{"formula": "cubic W7Ti", "sg": "Im-3m, no. 229", "xc": "r²SCAN", "free-carrier plasma energy without interband screening [eV]": 5.94, "lowest volume plasmon energy Ep [eV]": 15.96, "LSPR quality factor −ε′/ε″ (λ = 633 nm)": 0.13, "total solar absorptance of an opaque surface [%]": 37, "daylight transmission at 10 nm thickness [%]": 19, "mean imaginary dielectric constant ε₂ due to interband transitions at wavelengths of 800 to 2500 nm": 36}
{"formula": "triclinic Mn4MgCuO8", "sg": "P1, no. 1", "xc": "r²SCAN", "average copper spin moment with its induced spin polarisation included [μ_B]": 0.90}
{"formula": "Tl2MgGeCl6", "sg": "R-3", "xc": "r2SCAN+rVV10", "me* [m₀]": 0.59}
{"formula": "monoclinic Mn3O2F4", "sg": "C2, no. 5", "xc": "r2SCAN+U", "first-neighbor distance r(Mn–O) [Å]": 1.84, "first-neighbor distance r(Mn–F) [Å]": 1.99}
{"formula": "tetragonal Pt3PdSc4", "sg": "P4/mmm, no. 123", "xc": "r²SCAN", "average net Bader charge per Sc atom [e]": 1.66, "average net Bader charge per Pd atom [e]": -1.31, "average net Bader charge per Pt atom [e]": -1.78}
{"formula": "orthorhombic La3O4Br", "sg": "Cmcm, no. 63", "xc": "r²SCAN", "cell volume per atom [Å3/atom]": 21}
{"formula": "tetragonal Zn3NiZr4", "sg": "P4/mmm, no. 123", "xc": "r²SCAN", "Zr 4d electron count per atom (filled states)": 3.4, "centroid of the occupied Zr 4d PDOS (EF = 0) [eV]": -1.86, "Ni 3d electron count per atom (filled states)": 8.8, "centroid of the occupied Ni 3d PDOS (EF = 0) [eV]": -2.27, "Zn 3d electron count per atom (filled states)": 9.9, "centroid of the occupied Zn 3d PDOS (EF = 0) [eV]": -7.32}
{"formula": "orthorhombic Al6Sc5Y", "sg": "Immm, no. 71", "xc": "r²SCAN", "real part of the dielectric function at 633 nm": -0.68, "Im(ε) at 633 nm": 31}